Computed values

## HfNb2C3 [P-3m1], wavelength: 633, thickness: 10
PBEsol, for the best-conducting or the mean polarisation results
remark: above a zero of ε1 at 1.88 eV that is too damped to count
energy ħω_pl of the lowest plasma resonance (highest-conductivity or mean polarisation): 21.94 eV

## Ca2PtSiI [R3m], wavelength: 633, thickness: 10
r2SCAN, for the best-conducting or the mean polarisation results
energy ħω_pl of the lowest plasma resonance (highest-conductivity or mean polarisation): 14.64 eV

## NbPdZn2 [Fm-3m]
r2SCAN, for the best-conducting or the mean polarisation results
remark: above a zero of ε1 at 0.22 eV that is too damped to count
energy ħω_pl of the lowest plasma resonance (highest-conductivity or mean polarisation): 13.28 eV

## Nb5GaSn2 [I4/mcm]
r2SCAN, for the best-conducting or the mean polarisation results
remark: above a zero of ε1 at 2.07 eV that is too damped to count
energy ħω_pl of the lowest plasma resonance (highest-conductivity or mean polarisation): 19.62 eV

## Li2PtSn [F-43m], wavelength: 633, thickness: 10
PBEsol, for the best-conducting or the mean polarisation results
remark: above a zero of ε1 at 2.70 eV that is too damped to count
energy ħω_pl of the lowest plasma resonance (highest-conductivity or mean polarisation): 12.77 eV

## LiPtCd2 [Fm-3m]
r2SCAN, for the best-conducting or the mean polarisation results
remark: above a zero of ε1 at 6.42 eV that is too damped to count
energy ħω_pl of the lowest plasma resonance (highest-conductivity or mean polarisation): 11.50 eV

## LiAgSb [F-43m]
r2SCAN, for the best-conducting or the mean polarisation results
energy ħω_pl of the lowest plasma resonance (highest-conductivity or mean polarisation): 2.50 eV

## TiSCl [Pmmn]
r2SCAN, for the best-conducting or the mean polarisation results
energy ħω_pl of the lowest plasma resonance (highest-conductivity or mean polarisation): 1.85 eV